Calculated properties

* As2 Ni2 Zr1 (space group I4/mmm): DFT-PBEsol mean atomic volume 14.7 Å3/atom